Task: estimate the PBE result for AlGaIn2Sb4 (space group No. 25).
Answer: bulk modulus B 41 GPa

Task: estimate the PW91 result for BaPI (space group Cc).
Answer: bulk modulus B 28 GPa